Simulation summary

1. Ir5AuZn6 (Immm), neutral Ir monovacancy (site 1 of 3), 24-atom cell, from the pure elements: r²SCAN formation energy 0.20 eV
2. Zr2Pt3S5Se5 (P3m1), neutral Zr monovacancy (next to 6 S), 45-atom cell, from the pure elements: rVV10 formation energy 8.03 eV
3. Ga6AlAs4Sb3 (Cm), neutral As monovacancy (site 3 of 4), 42-atom cell, from the pure elements: r²SCAN formation energy 3.57 eV
4. AgSn2GeAs4 (I-42m), neutral Ag monovacancy, 32-atom cell, from the pure elements: GGA-PBEsol formation energy -0.15 eV
5. InAl2BP4 (R3m), neutral P-on-Al antisite (site 1 of 2), 32-atom cell, from the pure elements: LDA (remark: doubtful: it includes the strain energy of another functional's geometry) formation energy 2.72 eV
6. ScHfTaO6 (P4_2nm), neutral Sc monovacancy, 36-atom cell, from the pure elements: GGA-PBEsol (remark: doubtful) formation energy 14.16 eV
7. Sr3Ca4 (I4/mmm), neutral Sr monovacancy (next to 6 Ca and 8 Sr), 35-atom cell, Ca-rich: r2SCAN+rVV10 formation energy 1.07 eV
8. US2O9 (P-1), neutral O monovacancy (site 4 of 9), 24-atom cell, from the pure elements: HSE (remark: doubtful: it includes the strain energy of another functional's geometry) formation energy 2.46 eV
9. ZrTa5C6 (P2/m), neutral C vacancy (site 3 of 4), 24-atom cell, from the pure elements: GGA-PBEsol formation energy 0.65 eV
10. CaCo3V4O12 (Im-3), neutral Co-on-V antisite, 40-atom cell, from the pure elements: r²SCAN (remark: doubtful) formation energy 3.46 eV
11. SrCaMo2O8 (I-4m2), neutral Mo monovacancy (site 2 of 2), 36-atom cell, from the pure elements: r²SCAN formation energy 16.59 eV
12. Ca2IrRh3 (R-3m), neutral Rh vacancy, 24-atom cell, from the pure elements: r2SCAN-L (remark: doubtful: it includes the strain energy of another functional's geometry) formation energy 1.38 eV
13. Fe4RhPt (F-43m), neutral O in an interstitial position, 24-atom cell, from the pure elements: SOGGA11 (remark: doubtful: it includes the strain energy of another functional's geometry) formation energy 1.31 eV
14. PbPdO2 (Imma), neutral O monovacancy, 32-atom cell, from the pure elements: r2SCAN+rVV10 formation energy 3.05 eV
15. Hf2Zn3In (Fmmm), neutral Zn monovacancy (next to 6 Hf, 3 In and 2 Zn), 36-atom cell, from the pure elements: r²SCAN formation energy 1.98 eV
16. HfPd2Au (P4/mmm), neutral Hf-on-Au antisite defect, 32-atom cell, from the pure elements: MS-B86bl (remark: doubtful: it includes the strain energy of another functional's geometry) formation energy 0.30 eV
17. InAl4As4Sb (R3m), neutral interstitial In, 40-atom cell, from the pure elements: r²SCAN formation energy 3.48 eV
18. Ti6TaAlC4 (P-6m2), neutral O in an interstitial position, 48-atom cell, from the pure elements: r²SCAN formation energy -5.28 eV
19. InAl6Sb7 (R3m), neutral Al vacancy (site 6 of 6), 42-atom cell, from the pure elements: HSE (remark: doubtful: it includes the strain energy of another functional's geometry) formation energy 3.50 eV
20. SrAu10Zn2 (P-1), neutral Au monovacancy (site 3 of 6), 26-atom cell, from the pure elements: PET-OMat-S (machine-learned potential) formation energy 0.59 eV
21. GeSi4C4Sn (I-4), neutral Si-on-Sn antisite defect, 40-atom cell, from the pure elements: LDA (remark: doubtful: it includes the strain energy of another functional's geometry) formation energy -1.10 eV
22. Y3ScO6 (Cmc2_1), neutral Sc monovacancy, 40-atom cell, from the pure elements: r²SCAN formation energy 12.62 eV
23. Ti4Nb3 (P21/m), neutral Nb vacancy (site 2 of 3), 28-atom cell, Nb-rich: HSE (remark: doubtful: it includes the strain energy of another functional's geometry) formation energy 1.94 eV
24. ScAsTe (P4/nmm), neutral As-on-Sc antisite defect, 24-atom cell, from the pure elements: HSE (remark: doubtful: it includes the strain energy of another functional's geometry) formation energy 4.61 eV